Formula	Symmetry	Case	Method	Mean outward shift of the defect site's first shell of neighbours [Å]	Largest shift of a host atom [Å]
NbW3S4Se4	P-6m2	neutral Se vacancy (site 1 of 2), 36-atom cell	r²SCAN+rVV10	-0.077	0.090